Relaxed structures from a DFT study of the step SiMe3(NMe2) → SiMe3* + NMe2* on bare β-Ga2O3(010)

They can include metastable forms, forms that only their symmetry keeps from distorting, and reference structures, such as a clean host or a free molecule. Many lattices were held, and may come from another functional. Learned potentials proposed many of the starting structures, and made any amorphous part.

A slab (5 C, 48 Ga, 15 H, 1 N, 72 O and 1 Si atoms), relaxed in r2SCAN+rVV10 with the first 40 atoms held:
142
Lattice="11.595 0 0 -2.9132 11.8541 0 0 0 22" pbc="T T F"
O 1.456 0.069 4.764
O 7.253 0.069 4.764
O 1.499 3.641 4.786
O 7.296 3.641 4.786
O 4.134 3.983 4.75
O 9.931 3.983 4.75
O -1.263 7.878 4.75
O 4.535 7.878 4.75
O 1.372 8.219 4.785
O 7.17 8.219 4.785
O 1.416 11.791 4.764
O 7.213 11.791 4.764
Ga -0.049 4.481 5.116
Ga 5.748 4.481 5.116
Ga 2.92 7.38 5.116
Ga 8.718 7.38 5.116
Ga 1.415 1.8 5.154
Ga 7.213 1.8 5.154
Ga 1.456 10.06 5.154
Ga 7.253 10.06 5.154
Ga 4.34 0.983 6.238
Ga 10.137 0.983 6.238
Ga 3.006 4.064 6.221
Ga 8.803 4.064 6.221
Ga -0.135 7.796 6.221
Ga 5.663 7.796 6.221
Ga -1.469 10.877 6.238
Ga 4.329 10.877 6.238
O 0.099 5.854 6.324
O 5.896 5.854 6.324
O 2.772 6.006 6.324
O 8.57 6.006 6.324
O 2.818 2.07 6.434
O 8.616 2.07 6.434
O 0.053 9.79 6.434
O 5.85 9.79 6.434
O 0.068 2.008 6.473
O 5.866 2.008 6.473
O 2.803 9.852 6.473
O 8.6 9.852 6.473
O 1.493 0.008 7.839
O 4.188 4.07 7.801
O 9.989 4.079 7.805
O -1.329 7.812 7.793
O 4.463 7.788 7.805
O 1.384 11.846 7.844
O 10.091 0.022 7.871
O 1.545 3.877 7.899
O 7.368 3.876 7.858
Ga 5.814 4.908 7.939
Ga 8.646 6.954 7.935
O 1.319 7.99 7.914
O 7.087 7.983 7.86
O 4.367 11.82 7.892
Ga 1.306 1.907 8.026
Ga 7.134 1.884 8.002
Ga 0.004 4.94 7.962
Ga 2.861 6.912 7.963
Ga 1.576 9.953 8.011
Ga 7.333 9.969 7.996
Ga 3.015 3.968 9.291
Ga 8.787 4.033 9.284
Ga 5.659 7.823 9.287
Ga -0.173 7.879 9.28
Ga 4.315 1.006 9.355
Ga 10.081 0.996 9.438
O 2.782 2.055 9.379
O 8.545 2.06 9.419
O 8.639 5.956 9.45
O 0.112 9.817 9.44
O 5.908 9.789 9.429
Ga -1.452 10.871 9.355
O 0.112 1.845 9.534
O 5.924 1.881 9.494
O 2.799 5.875 9.475
O 5.795 5.909 9.457
O 0.063 5.986 9.468
O 8.549 9.962 9.481
Ga 4.377 10.859 9.475
O 2.741 10.017 9.551
O 7.266 3.912 10.821
O 10.038 3.999 10.775
O 4.396 7.878 10.789
O -1.359 7.961 10.845
O 7.156 7.95 10.833
O 4.204 3.881 10.879
O 4.24 0.083 11.012
O 1.393 3.804 10.955
O 1.471 8.067 11.001
O -1.365 11.83 10.978
O 7.066 11.835 11.005
Ga 7.083 1.929 11.086
Ga 5.735 4.946 11.07
Ga -0.051 5 11.066
Ga 2.901 6.852 11.066
Ga 8.699 6.912 11.066
Ga 7.346 9.922 11.058
Ga 1.618 10.032 11.103
O 4.383 11.826 11.079
Ga 1.043 1.863 11.241
Ga 8.706 4.154 12.095
Ga 5.724 7.706 12.108
Ga -1.482 10.441 12.147
Ga 4.286 1.526 12.165
Ga 2.822 4.103 12.172
Ga -0.007 7.761 12.153
O 8.557 2.351 12.381
Ga 9.888 1.079 12.535
O 5.865 9.503 12.458
O 0.123 9.657 12.484
O 8.549 9.787 12.515
O 5.912 1.993 12.571
O 2.705 2.272 12.599
O 2.836 5.84 12.576
O 8.661 5.878 12.554
O -0.015 6.027 12.56
O 5.746 5.982 12.562
Ga 4.663 10.869 12.643
O -0.056 1.734 12.706
O 2.889 10.11 12.793
N 8.76 0.071 13.891
H 1.738 7.36 13.919
H 7.34 10.419 14.104
H 7.287 1.573 14.242
Si 2.329 9.776 14.356
H 0.508 11.487 14.359
C 1.409 8.167 14.592
H 0.319 8.265 14.574
C 6.811 11.146 14.717
C 8.075 1.049 14.78
H 4.967 0.312 14.909
C 1.404 11.284 14.954
H 4.483 8.732 15.075
H 7.535 11.851 15.145
H 8.796 1.78 15.161
C 3.842 9.549 15.424
H 4.451 10.444 15.522
H 6.314 10.639 15.547
H 7.656 0.523 15.645
H 1.652 7.789 15.591
H 1.079 11.176 15.994
H 3.51 9.286 16.434

A slab (5 C, 48 Ga, 15 H, 1 N, 72 O and 1 Si atoms), relaxed in rev-vdW-DF2 with the first 40 atoms held:
142
Lattice="11.595 0 0 -2.9132 11.8541 0 0 0 22" pbc="T T F"
O 1.456 0.069 4.764
O 7.253 0.069 4.764
O 1.499 3.641 4.786
O 7.296 3.641 4.786
O 4.134 3.983 4.75
O 9.931 3.983 4.75
O -1.263 7.878 4.75
O 4.535 7.878 4.75
O 1.372 8.219 4.785
O 7.17 8.219 4.785
O 1.416 11.791 4.764
O 7.213 11.791 4.764
Ga -0.049 4.481 5.116
Ga 5.748 4.481 5.116
Ga 2.92 7.38 5.116
Ga 8.718 7.38 5.116
Ga 1.415 1.8 5.154
Ga 7.213 1.8 5.154
Ga 1.456 10.06 5.154
Ga 7.253 10.06 5.154
Ga 4.34 0.983 6.238
Ga 10.137 0.983 6.238
Ga 3.006 4.064 6.221
Ga 8.803 4.064 6.221
Ga -0.135 7.796 6.221
Ga 5.663 7.796 6.221
Ga -1.469 10.877 6.238
Ga 4.329 10.877 6.238
O 0.099 5.854 6.324
O 5.896 5.854 6.324
O 2.772 6.006 6.324
O 8.57 6.006 6.324
O 2.818 2.07 6.434
O 8.616 2.07 6.434
O 0.053 9.79 6.434
O 5.85 9.79 6.434
O 0.068 2.008 6.473
O 5.866 2.008 6.473
O 2.803 9.852 6.473
O 8.6 9.852 6.473
O 4.183 4.066 7.83
O 9.986 4.071 7.83
O -1.324 7.818 7.819
O 4.466 7.794 7.834
O 1.491 0.005 7.862
O 10.093 0.029 7.896
O 1.545 3.878 7.926
O 7.365 3.874 7.886
O 1.326 7.992 7.939
O 7.088 7.985 7.886
O 4.366 11.816 7.919
O 1.389 11.852 7.871
Ga 7.117 1.88 8.033
Ga 0.001 4.946 7.981
Ga 5.809 4.919 7.964
Ga 2.866 6.899 7.987
Ga 8.649 6.947 7.957
Ga 1.594 9.957 8.046
Ga 7.347 9.973 8.024
Ga 1.293 1.908 8.06
Ga 3.023 3.967 9.347
Ga 8.792 4.032 9.329
Ga 5.653 7.827 9.336
Ga -0.168 7.884 9.323
Ga 4.316 1.002 9.404
O 2.776 2.051 9.426
Ga -1.445 10.874 9.396
Ga 10.08 0.99 9.484
O 5.924 1.89 9.548
O 8.538 2.055 9.469
O 2.805 5.878 9.524
O 5.795 5.906 9.504
O 0.071 5.985 9.506
O 8.645 5.961 9.493
O 0.125 9.822 9.483
O 5.919 9.796 9.476
O 8.557 9.951 9.525
Ga 4.385 10.873 9.526
O 0.109 1.857 9.586
O 2.751 10.014 9.607
O 10.048 3.989 10.834
O 7.282 3.916 10.891
O 4.403 7.896 10.86
O -1.352 7.98 10.909
O 7.155 7.952 10.898
O 1.412 3.802 11.023
O 4.211 3.863 10.957
O -1.356 11.825 11.037
O 4.246 0.092 11.083
Ga 5.74 4.948 11.136
Ga -0.039 5.002 11.116
Ga 2.91 6.854 11.13
Ga 8.706 6.916 11.123
O 1.475 8.072 11.066
Ga 7.36 9.926 11.122
O 7.079 11.846 11.076
Ga 7.094 1.93 11.16
Ga 1.643 10.04 11.187
O 4.387 11.819 11.158
Ga 1.038 1.856 11.312
Ga 8.728 4.167 12.181
Ga 5.728 7.703 12.2
Ga -0.004 7.756 12.233
Ga -1.472 10.436 12.228
Ga 4.3 1.541 12.254
Ga 2.829 4.111 12.273
O 8.57 2.36 12.48
Ga 9.908 1.084 12.631
O 8.675 5.901 12.641
O -0.004 6.01 12.639
O 5.882 9.503 12.562
O 0.14 9.656 12.59
O 8.551 9.785 12.606
O 5.939 1.988 12.675
O 2.714 2.278 12.721
O 2.847 5.861 12.668
O 5.754 5.97 12.654
Ga 4.67 10.872 12.746
O -0.025 1.731 12.815
O 2.893 10.113 12.921
N 8.78 0.078 14.004
H 1.741 7.334 14.059
H 7.36 10.411 14.213
H 7.304 1.592 14.346
Si 2.323 9.765 14.5
H 0.473 11.469 14.536
C 1.397 8.147 14.729
H 0.299 8.247 14.693
C 6.827 11.141 14.832
C 8.088 1.056 14.894
H 4.941 0.314 15.082
C 1.386 11.269 15.121
H 4.489 8.705 15.214
H 8.815 1.784 15.294
H 7.556 11.846 15.273
C 3.84 9.52 15.577
H 1.627 7.777 15.745
H 4.45 10.421 15.705
H 6.319 10.626 15.661
H 7.649 0.522 15.755
H 1.075 11.135 16.171
H 3.491 9.232 16.584

A slab (5 C, 48 Ga, 15 H, 1 N, 72 O and 1 Si atoms), relaxed in PBEsol with the first 40 atoms held:
142
Lattice="11.595 0 0 -2.9132 11.8541 0 0 0 22" pbc="T T F"
O 1.456 0.069 4.764
O 7.253 0.069 4.764
O 1.499 3.641 4.786
O 7.296 3.641 4.786
O 4.134 3.983 4.75
O 9.931 3.983 4.75
O -1.263 7.878 4.75
O 4.535 7.878 4.75
O 1.372 8.219 4.785
O 7.17 8.219 4.785
O 1.416 11.791 4.764
O 7.213 11.791 4.764
Ga -0.049 4.481 5.116
Ga 5.748 4.481 5.116
Ga 2.92 7.38 5.116
Ga 8.718 7.38 5.116
Ga 1.415 1.8 5.154
Ga 7.213 1.8 5.154
Ga 1.456 10.06 5.154
Ga 7.253 10.06 5.154
Ga 4.34 0.983 6.238
Ga 10.137 0.983 6.238
Ga 3.006 4.064 6.221
Ga 8.803 4.064 6.221
Ga -0.135 7.796 6.221
Ga 5.663 7.796 6.221
Ga -1.469 10.877 6.238
Ga 4.329 10.877 6.238
O 0.099 5.854 6.324
O 5.896 5.854 6.324
O 2.772 6.006 6.324
O 8.57 6.006 6.324
O 2.818 2.07 6.434
O 8.616 2.07 6.434
O 0.053 9.79 6.434
O 5.85 9.79 6.434
O 0.068 2.008 6.473
O 5.866 2.008 6.473
O 2.803 9.852 6.473
O 8.6 9.852 6.473
O 1.496 0.008 7.843
O 4.186 4.074 7.808
O 9.987 4.082 7.811
O -1.325 7.809 7.801
O 4.466 7.783 7.813
O 10.09 0.029 7.878
O 1.541 3.875 7.909
O 7.364 3.873 7.867
Ga 5.811 4.915 7.945
Ga 8.648 6.95 7.94
O 1.328 7.994 7.924
O 7.091 7.987 7.867
O 1.386 11.849 7.852
O 4.371 11.816 7.901
Ga 1.299 1.906 8.043
Ga 7.125 1.876 8.015
Ga 0.002 4.946 7.965
Ga 2.864 6.903 7.968
Ga 1.588 9.959 8.028
Ga 7.341 9.977 8.006
Ga 3.024 3.967 9.305
Ga 8.789 4.036 9.293
Ga 5.657 7.823 9.297
Ga -0.171 7.884 9.291
Ga 4.318 1 9.37
O 2.788 2.057 9.39
O 8.546 2.062 9.434
O 5.911 9.79 9.443
Ga -1.448 10.879 9.364
Ga 10.08 0.992 9.453
O 5.928 1.874 9.515
O 2.803 5.874 9.489
O 5.799 5.907 9.47
O 0.069 5.989 9.476
O 8.645 5.962 9.463
O 0.114 9.817 9.452
O 8.554 9.967 9.493
Ga 4.385 10.872 9.494
O 0.116 1.832 9.557
O 2.745 10.034 9.575
O 7.265 3.912 10.845
O 10.044 3.995 10.786
O 4.405 7.884 10.807
O 4.21 3.87 10.907
O -1.348 7.981 10.877
O 7.173 7.955 10.853
O 4.238 0.096 11.039
O 1.385 3.794 10.977
O 1.497 8.077 11.023
O -1.357 11.813 11.001
O 7.065 11.841 11.027
Ga 7.083 1.929 11.121
Ga -0.048 5.005 11.075
Ga 5.737 4.954 11.093
Ga 2.917 6.849 11.083
Ga 8.714 6.911 11.085
Ga 7.363 9.928 11.081
Ga 1.646 10.048 11.147
O 4.387 11.822 11.109
Ga 1.027 1.845 11.277
Ga 8.716 4.162 12.108
Ga 5.739 7.705 12.123
Ga -1.467 10.388 12.135
Ga 4.287 1.563 12.172
Ga 2.811 4.108 12.19
Ga 0.027 7.754 12.172
O 8.558 2.365 12.425
O 5.882 9.495 12.499
O 0.144 9.646 12.528
O 8.551 9.796 12.549
Ga 9.888 1.087 12.561
O 5.917 1.992 12.608
O 2.705 2.285 12.643
O 2.838 5.844 12.599
O 8.671 5.882 12.577
O -0.007 6.02 12.578
O 5.749 5.985 12.588
O -0.056 1.735 12.748
Ga 4.677 10.86 12.672
O 2.901 10.121 12.841
N 8.766 0.071 13.916
H 1.786 7.32 13.927
H 7.392 10.455 14.105
H 7.27 1.562 14.242
Si 2.334 9.757 14.412
H 0.461 11.421 14.466
C 1.437 8.125 14.612
H 0.336 8.215 14.589
C 6.812 11.146 14.737
C 8.056 1.027 14.798
H 4.926 0.289 14.997
C 1.382 11.236 15.044
H 4.502 8.711 15.136
H 10.416 0.007 15.224
H 8.767 1.761 15.218
C 3.853 9.534 15.482
H 6.302 10.58 15.535
H 1.677 7.736 15.619
H 4.464 10.442 15.585
H 7.61 0.48 15.651
H 1.084 11.099 16.098
H 3.509 9.271 16.498
